Formula  Space group  Case  Theory  Remark  Result
amorphous InGaZnO4  -  Zn atom (bonded to 4 O; 3.48 Å from the defect) at interstitial H (charge -1; as H on metal; nearest metals Zn at 1.7 Å, Zn at 1.8 Å, Ga at 3.0 Å, Ga at 3.0 Å and Zn at 3.2 Å)  r²SCAN  such values missed their lab check; a learned potential made the glass; usually not the lowest form at this charge  quadrupole coupling C_Q of ⁶⁷Zn -19.1 MHz; field-gradient asymmetry η 0.53
bare Ir(111)  -  C atom (in C5H5Co; bonded to H, 2 C and Co; one of 5 alike) of reacted CoCp(CO)2 (split into C5H5Co (on Ir) and 2 × CO (on Ir)), coverage 0.98 per nm²  RPBE ΔSCF on r²SCAN+rVV10 geometries  not checked against measurements; other products may be lower  core-level C 1s binding-energy shift (relative to C bonded to H, 2 C and Co in gaseous CoCp(CO)2, after adding the adsorbate-free surface's work function) -1.47 eV
gaseous MoCpMe  -  name: (cyclopentadienyl)(methyl)molybdenum  PBE0-D3(BJ)//ωB97X-D3(BJ)  -  electronic energy of the quintet relative to the triplet 0.29 eV
Sr–I pair (neutral atoms, isolated)  -  lowest electronic state found, classical scattering, repulsive part of the potential, vs. center-of-mass energy  scalar-relativistic MP2  not checked against measurements  momentum-transfer cross section (at 100 eV) 5.97 Å²; momentum-transfer cross section (at 300 eV) 3.56 Å²; momentum-transfer cross section (at 1000 eV) 1.90 Å²; momentum-transfer cross section (at 3000 eV) 1.00 Å²
ligand-exchange equilibrium [MoO2(C2H3O2)(OH)(H2O)2] + C2H4O2 ⇌ [MoO2(C2H3O2)(C2H4O2)(OH)(H2O)] + H2O in water  -  ligand, in any protonation state: acetate  r²SCAN-D4/SMD//B3LYP-D4 with no outer waters  not checked against measurements, and ωB97M-V/SMD's mean absolute error on binding constants is 8.1 log units  log10 of the equilibrium constant at 25 °C -2.0
MoSi2  I4/mmm  free-standing 0.59 nm thick (101) film, 6 atomic layers, both faces Si-terminated and cut 0.99 Å above the next Mo layer, with 7.4 F atoms/nm² adsorbed in an ordered layer on the top face  r²SCAN  not checked against measurements  adsorption energy per F atom (against ½ F2, negative if bound, without zero-point energy) -4.23 eV
bare Cu(111)  -  reaction Ru(dmbd)(CO)3 → Ru(dmbd)(CO)2* + CO* (Ru(dmbd)(CO)3 = tricarbonyl(2,3-dimethylbutadiene)ruthenium) at a full inhibitor layer of acetylacetone (enol) (bound by Hacac → C5H7O2* + ½ H2; 2.7 per nm²), less one molecule per cell,, 1.48 nm² cell, gas at 10 Pa  transition-state theory on r²SCAN+rVV10  not checked against measurements; from a constrained structure, not a true saddle; the inhibitors move aside, over an unknown barrier; the product can fall back, so it assumes a further step that takes 1 s; with estimated vibrations  log10 of the net rate per site in s⁻¹, ignoring competing reactions (150 °C) -0.5; log10 of the net rate per site in s⁻¹, ignoring competing reactions (250 °C) -3.5; log10 of the net rate per site in s⁻¹, ignoring competing reactions (350 °C) -5.6
gaseous HC3N  -  name: cyanoacetylene  binary-encounter-Bethe (BEB) theory on Hartree-Fock orbitals with an ωB97M-V threshold  not checked against measurements  electron energy at the peak of the ionization cross section 80 eV
clean RuAl(110)  -  Sn atom (bonded to 4 N, and to 2 Al and 2 Ru of the surface) of intact adsorbed Sn(NMe2)4, surface coverage 1.00 nm⁻²  r²SCAN on r²SCAN+rVV10 geometries  partly dissociated, with a bond stretched by over 18%; at best metastable, as a reacted form is lower  Bader charge of Sn (ground state) 1.38 e; Bader charge of Sn (with the core hole, counting its charge) 1.40 e; adsorbate's gain of Bader electrons with the core hole (which overstates the charge transfer) 0.94
splitting of adsorbed HI into hydrogen and iodine adatoms on the ruthenium/silicon-terminated (110) face of RuSi with the CsCl crystal structure  -  -  RPBE//rev-vdW-DF2  the saddle is mainly another motion than the bond's breaking  activation barrier from the adsorbed reactant 0.06 eV; energy of the transition state relative to the gas-phase reactant 0.04 eV
the gas-phase protolysis Ir(acac)(CO)2 + N2H4 → Ir(NH2NH)(CO)2 + Hacac  -  Hacac: acetylacetone (enol), acac: acetylacetonate  ωB97M-V//ωB97X-D3(BJ)  this method missed its lab check on transition metals' reaction enthalpies  reaction enthalpy at 298 K 76.5 kJ/mol; Gibbs energy of reaction at 100 °C and 1 bar 65.6 kJ/mol; Gibbs energy of reaction at 200 °C and 1 bar 62.1 kJ/mol; Gibbs energy of reaction at 300 °C and 1 bar 58.6 kJ/mol; Gibbs energy of reaction at 400 °C and 1 bar 54.9 kJ/mol
a-In–Ga–Zn–O with cation ratio In:Ga:Zn = 1:3:2  -  O atom (bonded to 1 Ga and 2 Zn; 2.65 Å from the defect) at interstitial H (charge -1; as H on metal; nearest metals Ga at 1.6 Å, Ga at 2.5 Å, Zn at 2.8 Å, Zn at 2.9 Å and Zn at 3.4 Å)  r²SCAN  not checked against measurements; a learned potential made the glass; usually not the lowest form at this charge; includes a lasting rearrangement of the glass; without the cell's charged background, about 0.2 eV higher per unit of positive charge; with the core hole its sign may differ  initial-state O 1s binding-energy shift (relative to its element's mean in the defect-free film) -0.77 eV; initial-state O 1s binding-energy shift (relative to the same atom without the defect) -0.39 eV